Formula  Case  Method  Remark  on-site force constant of Pt along the softest direction [eV/Å²]  on-site IFC of Pt (intermediate axis) [eV/Å²]  on-site spring constant k_max of platinum in the direction of greatest stiffness [eV/Å²]
GaAs  Pt_Ga, q = +1  GGA-PBEsol  rough, as its electronic state depends on the k-points; the force constants are rough; sensitive to a small gap between the defect's levels  10.7  12.3  13.7